Computed values

We ran HSE06 hybrid DFT on MgGa2 in P6/mmm and found that its frequency of the lowest Γ-point optical mode (negative values denote imaginary frequencies) is 53.38 1/cm.